DFT results

compound	symmetry	functional	result
BaPtSi3	I4mm	optB88-vdW	density of states within about 0.4 eV of the Fermi energy 0.318 states/eV per atom
zinc-blende Sn0.5Ge0.5	-	DFT (PBE)	density of states within about 0.4 eV of the Fermi energy 0.077 states/eV per atom; isotropic shear modulus μ (Hill approximation) 28.56 GPa; Young's modulus (Voigt–Reuss–Hill average) 70.82 GPa; single-crystal elastic constant C11 73.18 GPa; single-crystal elastic constant C12 31.43 GPa; single-crystal elastic constant C44 35.23 GPa
Sn2SiGe7	Cm	DFT-LDA	density of states within about 0.4 eV of the Fermi energy 0.055 states/eV per atom
SnSi3CGe3	P3m1	DFT (PBE)	density of states within about 0.4 eV of the Fermi energy 0.063 states/eV per atom